First-principles data

formula  space group  system  method  remark  result
As1 Ca1 H1 Zn1  R-3m, #166  V_H (q = 0) defect, 56-atom simulation cell, with respect to the elemental phases  PET-OMat-S (machine-learned potential)  -  E_form 0.9 eV
Sn4Ge3  P1  neutral Li interstitial, 28-atom cell, Ge-rich  MACE-MPA-0 (machine-learned potential)  -  E_form -0.3 eV
Pd1 Si2 Ti2  C2/m, #12  As_Si defect (next to 3 Pd, 1 Si and 5 Ti), 1 of 12 replaced  WC  -  electronic density of states near the Fermi level (within about 0.4 eV) 0.621 states/eV per atom
Cu3 Ni2 Y2  C2/m, #12  -  GGA-PBEsol  without LO-TO splitting  highest-frequency Γ mode without LO–TO splitting 231 cm-1
Ge2 Pt1 Ti6  P-62m, #189  (10-10) surface, 18.6 Å thick film  r²SCAN  -  electronic density of states near the Fermi level (within about 0.2 eV) 1.076 states/eV per atom
Al5 In1 Sb6  P3m1, #156  Ge_In defect, 1 of 4 replaced  r2SCAN+rVV10  doubtful: the moment doesn't fit the electron count, so bands are partly filled on this k-mesh  theoretical largest Eg near the Fermi energy 0.336 eV; theoretical energy gap between occupied and unoccupied states 0.000 eV
Cd4 Hg2 S5 Te1  C222, #21  -  optB88-vdW  -  theoretical largest Eg near the Fermi energy 0.424 eV; theoretical energy gap between occupied and unoccupied states 0.424 eV
TiNbSi2As2  P4mm  neutral Si vacancy, 24-atom cell  HISS  -  electronic density of states near the Fermi level (within about 0.4 eV) 0.276 states/eV per atom
Co5 Si3  P63/mcm, #193  -  r2SCAN+rVV10  -  electronic density of states near the Fermi level (within about 0.4 eV) 0.639 states/eV per atom; spin polarization near the Fermi level -52.23 %; largest single-site spin moment (m_max) 1.098 Bohr magnetons
Au1 Ni3 Sb8  R-3, #148  Sb_Ni (q = 0) defect, 48-atom simulation cell, with respect to the elemental phases  r²SCAN  -  E_form 1.7 eV
Cl5 Cs2 Ir1 O1  Cmcm, #63  (001) surface, 17.3 Å thick film  GGA-PBEsol  -  theoretical energy band gap 0.8 eV
Ni1 Sc1 Zn4  Pmma, #51  -  optB88-vdW  -  electronic density of states near the Fermi level (within about 0.4 eV) 0.501 states/eV per atom